Calculated properties

compound & space group & method & result \\
\hline
TiCoNiBe$_3$ & P$\bar{6}$m2, No. 187 & r2SCAN & V/N 10.2 Å³ per atom \\
ordered Ta$_{0.5}$Nb$_{0.5}$S$_2$ & P$\bar{3}$m1, No. 164 & r²SCAN+rVV10 & magnetic moment per atom 0.00 μB per atom \\
Ra$_2$PbBi$_2$ & Immm, No. 71 & r²SCAN+rVV10 & V/N 40.8 Å³ per atom \\
In$_4$Te$_3$SeCl$_4$ & Pm, No. 6 & r²SCAN+rVV10 & density 4.65 g cm⁻³; ΔE vs. competing phases 51 meV per atom; cohesive energy 3.04 eV per atom \\